Computed values

band alignment (HSE06, as a correction to r2SCAN) predicts that the (311) face of Hf2ThO6 (Pbcn, #60) (against: GaN) has a barrier for electrons from GaN by HSE06 of 1.90 eV, a barrier for holes from GaN by HSE06 of 1.46 eV and a limiting barrier from GaN by HSE06 at the most stable face of 1.46 eV.
band alignment (HSE06, as a correction to r2SCAN) predicts that the (010) face of TaHfLa2O7F (P-1, #2) (against: GaN) has a barrier for electrons from GaN by HSE06 of 1.11 eV, a barrier for holes from GaN by HSE06 of 1.47 eV and a limiting barrier from GaN by HSE06 at the most stable face of 1.11 eV.